Compound; Symmetry; System; Theory; Remark; Result
gas-phase dissociation AlH(iBu)⁻ → AlH + iBu⁻; -; -; ωB97M-V//ωB97X-D3(BJ); not checked against measurements; dissociation energy at 0 K 2.69 eV
α-cristobalite SiO2(101) slab with single (Q3) silanols at a coverage of 4.9 nm⁻²; -; "C atom (in C12H15Hf; bonded to 3 C and Hf; one of 2 alike) of the adsorbed product of the step O-Hf(MeCp)2(OMe)* → O-HfH(MeCp)2* + H2C=O (earlier: Hf(MeCp)2Me(OMe) binds at O-H and loses Me as CH4), surface concentration Γ = 0.61 nm⁻²"; HSE06 ΔSCF on r²SCAN+rVV10 geometries; "its lab check passed, but had no case like this; the product may have lower forms"; core-level C 1s binding energy (from the vacuum level of the adsorbate-free surface, calibrated to one measured line) 290.64 eV
gas-phase reaction Ir(hfac)(C2H4)2 + H2 → IrH(C2H4)2 + Hhfac; -; hfac: hexafluoroacetylacetonato; CCSD(T)//PBE0-D3(BJ); not checked against measurements; reaction enthalpy at 298 K 158.5 kJ/mol
decomposition of chemisorbed or physisorbed CH3CH(CH3)NCCH2 to surface-bound CH3C(CH3)NCCH2 and H on Ni/Si-terminated NiSi(111); -; -; r²SCAN+rVV10//rev-vdW-DF2; not checked against measurements; reaction energy (each species adsorbed separately) -0.09 eV
aqueous cleavage of the Si-N bond of Si(OSi(OH)3)(OH)2-NHSiH3 (a cluster model of nitride with silica on it) by OH⁻; -; 3 additional explicit H₂O, etchant at 1 mol L⁻¹, associative reaction path; PBE0-D3(BJ)/SMD//B3LYP-D4; "this method missed its lab check; in ωB97M-V/SMD it lies below a neighboring minimum, so is no barrier from that side"; Gibbs energy of the third transition state relative to the separated reactants (Si-N breaks, 25 °C) 4.0 kJ/mol
ε-ZrH2; I4/mmm; r2SCAN structure; PBEsol + Boltzmann transport with a constant mean free path; the same calculation in r2SCAN missed its lab check; "ordinary weak-field Hall coefficient at 295 K (negative if electron-like) (field along a) -1.47 ×10⁻¹⁰ m³/C; ordinary weak-field Hall coefficient at 295 K (negative if electron-like) (field along c) -8.51 ×10⁻¹⁰ m³/C; ordinary weak-field Hall coefficient at 295 K (negative if electron-like) (averaged over directions) -3.81 ×10⁻¹⁰ m³/C"
Si-O scission by HO2⁻(aq) (no O-O scission in the anion, SiO2 modeled as the cluster Si(OSiH3)F2-OSiH3); -; 3 additional explicit H₂O, etchant at 1 mol L⁻¹, associative reaction path; r²SCAN-D4/SMD//B3LYP-D4; "this method missed its lab check; the change with temperature is unreliable"; log10 of the Eyring rate per bond in s⁻¹ (80 °C, 1 mol/L of etchant) 4.2
Ir(111), with a quarter layer of O in fcc hollows (2×2); -; C atom (bonded to O and S, and to Ir of the surface) of intact adsorbed COS, coverage 0.98 per nm²; RPBE ΔSCF on r²SCAN+rVV10 geometries; "not checked against measurements; at best metastable, as a reacted form is lower"; core-level C 1s binding-energy shift (relative to C bonded to O and S in gaseous COS, after adding the adsorbate-free surface's work function) -4.05 eV